DFT results

compound  space group  case  method  remark  principal ⁹³Nb hyperfine value (smallest in size) [MHz]  principal ⁹³Nb hyperfine value (middle in size) [MHz]  principal ⁹³Nb hyperfine value (largest in size) [MHz]  core-polarization part of the isotropic ⁹³Nb hyperfine coupling [MHz]
monoclinic HfO2  P21/c  In on Hf's site next to Nb on Hf's site, charge -1, spin 1/2, about C1 symmetry, nucleus: Nb with 7 O at 1.94 to 2.27 Å, part of the defect and with the most spin  hybrid DFT (HSE06)  transition-metal guests' couplings missed their lab check; much of the isotropic part may be the PAW potential's error; the PAW potential put a test molecule's isotropic part far off; the orbital term is left out, and may be large  -30.1  -348  -380  -49.4
zincblende Si0.5Ge0.5  -  substitutional niobium on the silicon site, an ordered alloy, charge -1, spin 1, about Td symmetry, nucleus: Nb with 4 Ge at 2.53 Å, part of the defect and with the most spin  hybrid DFT (HSE06)  transition-metal guests' couplings missed their lab check; much of the isotropic part may be the PAW potential's error; the PAW potential put a test molecule's isotropic part far off; the orbital term is left out, and may be large  -47.8  -47.8  -47.8  -31.8